Calculated properties

Hf3TaNb2C6 in C2/m, (010) facet, film thickness 9.6 Å by HSE12s => density of states within about 0.2 eV of the Fermi energy 0.292 states/eV per atom
Sn6AsTe3S2 in C2/m, (010) surface, 12.7 Å film by HSE06 => density of states within about 0.2 eV of the Fermi energy 0.237 states/eV per atom